DFT results

We ran PBE on the (110) surface of Heusler TiRu2Al in Fm-3m (17.0 Å film) and found that its work function φ is 4.38 eV. We ran PBE on a (001)-oriented film of GeNi2Si (ca. 12 Å thick, in the ordered crystal's own setting) and found that its work function φ is 4.43 eV.